DFT results

Cd2Sn2S3Se (space group Cm) / PBEsol / VRH shear modulus G 26.93 GPa / aggregate Young's modulus Y (VRH) 70.97 GPa / νH 0.318 / longitudinal acoustic velocity (polycrystalline average) 4.125 km s⁻¹ / polycrystalline transverse sound velocity 2.131 km s⁻¹ / Debye temperature from elastic wave velocities 252.3 K
LiAgZnGeTe4 (space group I-4) / PBEsol / VRH shear modulus G 13.79 GPa / aggregate Young's modulus Y (VRH) 36.92 GPa / highest zone-center phonon frequency of the computed cell 354.8 cm⁻¹ / excess enthalpy over a mechanical mixture of I-42m Li2ZnGeTe4 and I-42m Ag2ZnGeTe4 -1.760 meV/atom / νH 0.339 / longitudinal acoustic velocity (polycrystalline average) 3.225 km s⁻¹